Computed values

At the AM05 level, the NiAs-type chromium monoantimonide(10-10) surface (t_film = 10.1 Å) shows a magnetization M of 1.38 μB per atom.